Ca3Li2Zn2P4 in P-3m1, No. 164 by PET-OMat-S (machine-learned potential) -> volume 19.3 Å³ per atom
Au2ZnGeS4 in I-42m by PBEsol -> volume 20.7 Å³ per atom
Y6Zn4InGa in C2/m by PBEsol -> volume 22.5 Å³ per atom
SrPt4Ag in F-43m, No. 216 by r2SCAN+SOC -> volume 18.5 Å³ per atom